InGa2NPAs (space group P1) by DFT-HSE06 → calculated band gap 0.00 eV